Q: What does r²SCAN+rVV10 shifted to the HSE06 gap give for C22H18N4O2 in P-1, triclinic?
A: The refractive index at 589 nm (at 18° from b) is 1.70, the refractive index at 589 nm (at 44° from c) is 2.00 and the refractive index at 589 nm (at 48° from c) is 2.23.

Q: What does r2SCAN give for Hf2PtAu3 in P4mm, tetragonal?
A: The volume is 18.0 Å³/atom.

Q: What does r²SCAN+rVV10 give for Rb2CrNp2S6 in C2/m?
A: The magnetisation is 0.38 T and the spin polarisation at Fermi level is 100 %.

Task: estimate the r²SCAN+U shifted to the HSE06 gap result for Na3Cr3TiO8 in R-3m, rhombohedral.
Answer: onset of direct absorption at 1 per μm 4.26 eV, computed onset above band gap 0.22 eV, onset of direct absorption at 10 per μm 4.60 eV, direct absorption at 589 nm 0.00 per μm and efficiency of an ideal solar cell 0.5 μm thick by direct absorption 0.0 %

Task: estimate the r2SCAN result for SrCoGa6 in P4/mmm, tetragonal.
Answer: unscreened plasma energy of free electrons 4.91 eV, least unscreened plasma energy over polarisations 4.04 eV, lowest plasmon 13.92 eV, sunlight absorbed by an opaque piece 38 %, daylight through a 10 nm film 22 % and width of hyperbolic range 0.00 eV

Q: What does r²SCAN+rVV10 give for K2HgSe in Fm-3m, cubic?
A: The mean Bader basin volume (K) is 20.5 Å³, the mean Bader basin volume (Hg) is 36.7 Å³ and the mean Bader basin volume (Se) is 43.3 Å³.

Task: estimate the r²SCAN+rVV10 result for C17H17NO4Zn in C2, monoclinic.
Answer: electron effective mass 3.20 m_e

Task: estimate the r2SCAN result for the Mössbauer signal from 119Sn nuclei in Th2Hg3Sn3 in Pmmm, orthorhombic.
Answer: mean isomer shift against CaSnO3 or SnO2 2.32 mm/s

Task: estimate the r2SCAN result for CoCr4Te8 in P-3m1, trigonal.
Answer: electrons per atom (filled shells, Te 5p) 4.4 and band centre from the Fermi level (filled shells, Te 5p) -2.91 eV

Task: estimate the r2SCAN result for V14MoAl in P4/mmm, tetragonal.
Answer: nearest neighbours (V–V) 2.55 Å, nearest neighbours (V–Mo) 2.59 Å and nearest neighbours (V–Al) 2.65 Å

Q: What does r²SCAN+rVV10 give for Y4SnTeSe2 in P2/m, monoclinic?
A: The absorption of a small sphere in water (400 to 700 nm) is 19 μm²/μm³ and the absorption of a small sphere in water (700 to 1350 nm) is 14 μm²/μm³.

Task: estimate the r2SCAN result for SnGe2O6 in C2/c, monoclinic.
Answer: electron density of states mass 0.35 m_e, effective density of conduction states at 300 K 5.1e+18 per cm³, distance to the next conduction band 2.98 eV, hole mass 3.7 m_e, hole density of states mass 4.4 m_e and effective density of valence states at 300 K 2.4e+20 per cm³

Task: estimate the r2SCAN result for Y4AsS3 in I4/mmm, tetragonal.
Answer: shear modulus 54.5 GPa, Young's modulus 137 GPa, Poisson ratio 0.26, density 4.96 g/cm³, hydrostatic bulk modulus 94.0 GPa and universal anisotropy index 1.4

Q: What does r²SCAN+rVV10 give for C18H10F2N2O in P-1, triclinic?
A: The hole mass (at 15° from [011]) is 5.2 m_e, the hole mass (at 26° from [1−10]) is 20 m_e and the hole mass (at 7° from [11−1]) is 46 m_e.

Task: estimate the r2SCAN result for ordered Sn0.5Ge0.5S in Pmm2, orthorhombic.
Answer: interband ε2 (0.5 eV) 6.1, interband ε2 (0.75 eV) 5.0, interband ε2 (1 eV) 5.8, interband ε2 (1.25 eV) 9.9, interband ε2 (1.5 eV) 14 and interband ε2 (2 eV) 18

Q: What does r²SCAN+rVV10 give for EuPaI6 in C2/c, monoclinic?
A: The sizes of spin moments (with spin-orbit coupling, Eu) is 6.83 μB, the sizes of spin moments (with spin-orbit coupling, Pa) is 1.02 μB and the net spin moment (with spin-orbit coupling) is 7.91 μB per formula unit.

Task: estimate the r2SCAN result for the Mössbauer signal from 237Np nuclei in KNp6O18 in P1, triclinic.
Answer: mean isomer shift against NpAl2 -52 mm/s

Q: What does r2SCAN give for Nb2V3Ir in P63/mmc?
A: The resistivity times mean free path along worst axis is 21.0 ×10⁻¹⁶ Ω m².

Q: What does r2SCAN give for Sc3CoAl3Sn2 in P-62m, hexagonal?
A: The field gradient Vzz (Sn) is -10.6 ×10²¹ V/m² and the field gradient's asymmetry (Sn) is 0.00.

Task: estimate the r²SCAN+U result for LaV(PO4)2 in C2, monoclinic.
Answer: elastic constant (C11) 117 GPa, elastic constant (C12) 60.5 GPa, elastic constant (C13) 45.4 GPa, elastic constant (C22) 227 GPa, elastic constant (C23) 101 GPa and elastic constant (C33) 175 GPa

Task: estimate the r²SCAN+SOC result for Mg2MnTiN4 in P2/m, monoclinic.
Answer: magnetic anisotropy constant 0.022 MJ/m³ and magnetic anisotropy energy 0.010 meV per magnetic atom

Task: estimate the r2SCAN result for Sc3MgCo8 in R3m, rhombohedral.
Answer: site moments (Mg) -0.10 μB

Q: What does r²SCAN+rVV10 give for C6H8MnN2O4S in Cmcm, orthorhombic?
A: The formation energy is -0.57 eV/atom.

Task: estimate the HSE06 result for In2GaAlS6 in C2/c.
Answer: computed band gap 2.24 eV

Task: estimate the r2SCAN result for MnAl2 in Fd-3m, cubic.
Answer: nearest neighbours (Mn–Al) 2.48 Å

Q: What does r²SCAN+U give for Ba2V3F10 in C2/m, monoclinic?
A: The gap slope with pressure is 56.6 meV/GPa, the computed gap slope with log volume is -4.01 eV, the computed least direct gap slope with log volume is -4.02 eV, the log moment slope with log volume is 0.08 and the hydrostatic bulk modulus is 70.7 GPa.

Task: estimate the r2SCAN result for Au4Sb in Imma, orthorhombic.
Answer: interband ε2 (0.5 eV) 103, interband ε2 (0.75 eV) 61, interband ε2 (1 eV) 42, interband ε2 (1.25 eV) 34, interband ε2 (1.5 eV) 29 and interband ε2 (2 eV) 23

Q: What does r²SCAN+rVV10 give for Cs3Ta2OCl10 in I4/mmm, tetragonal?
A: The electrons per atom (filled shells, Cl 3p) is 5.5 and the band centre from the valence band top (filled shells, Cl 3p) is -4.46 eV.

Task: estimate the r2SCAN result for Ba2PtZn3 in Fmmm.
Answer: resistivity times mean free path along worst axis 21.9 ×10⁻¹⁶ Ω m²

Task: estimate the r²SCAN shifted to the HSE06 gap+SOC result for Cs2Li2PbBr6 in C2/m, monoclinic.
Answer: refractive index at long wavelengths 1.80, electronic permittivity 3.26, refractive index at 589 nm 1.86, birefringence at long wavelengths 0.044, birefringence at 589 nm 0.054 and Abbe number 18

Q: What does r2SCAN give for SrMg2Au in Cmcm, orthorhombic?
A: The states at the Fermi level is 0.51 per eV per atom.

Task: estimate the r²SCAN+rVV10 result for HfInBi2 in R-3m, rhombohedral.
Answer: colour CIELAB (L*) 84, colour CIELAB (a*) 0.00, colour CIELAB (b*) 1 and colour CIELAB (C*) 1